First-principles data

Experiment gives Ge (Fd-3m) a = 5.657 Å (fcc lattice). DFT-PBEsol predicts that Ge has a mean distance to the nearest neighbour of 2.457 Å, a lattice constant a of 5.674 Å and a mean distance from the Ge site to its 4 nearest neighbours of 2.457 Å. DFT (r2SCAN) gives HfZr3CN3 (R3m) a lattice constant a of 3.253 Å, a lattice constant c of 31.94 Å, a density of 8.616 g/cm³, a mean distance to the nearest neighbour of 2.277 Å, a shortest distance from C to its first shell of neighbours of 2.291 Å and a longest distance from C to its first shell of neighbours of 2.300 Å. DFT-PBE predicts that CuPt-ordered GaP0.5As0.5 (R3m) has a mean electron mass of 0.09 electron masses. MS2 predicts that SbNbBi2Br2 (P-6m2) has a density of states within about 0.2 eV of the Fermi level of 0.479 states/eV per atom. PBE+D2 gives MgAl2SiO6 (P-6m2) a calculated smallest direct gap of 1.411 eV. PBE+D3(BJ) gives HfPtSe4 (P2/m) a shortest distance from Pt to its first shell of neighbours of 2.546 Å and a longest distance from Pt to its first shell of neighbours of 2.581 Å. MS2 gives Si3As4 (Fd-3m) an energy of formation of 0.18 eV per atom. revPBE+D3(BJ) gives CsCl-type AuMg (ε_[001] = +2.4%, uniaxial) a density of states within about 0.2 eV of the Fermi level of 0.274 states/eV per atom, a mean Fermi velocity of 13.51 10⁵ m/s, an energy relative to the unstrained cell of 1.081 meV/atom and a uniaxial stress, positive in tension of 1.212 GPa. PW91 predicts that RuFeZn2 (P4/mmm) (6 GPa) has a density of states within about 0.2 eV of the Fermi level of 0.698 states/eV per atom, a mean Fermi velocity of 3.813 10⁵ m/s, a spin polarisation near the Fermi level of -50.89 % and a largest spin moment on one atom of 2.571 μB. hybrid DFT (HSE06) predicts that ordered In0.5Ga0.5As0.5P0.5 (Pmm2) has a calculated smallest direct gap of 0.876 eV. MACE-MPA-0 (machine-learned potential) gives ordered Hf0.4Zr0.2Ti0.4N (Imm2) (biaxially strained by +1.6% in the (100) plane) a volume of 11.3 Å³ per atom. HSE06@PBE gives LiCaP (P-62m) a calculated band gap of 2.35 eV.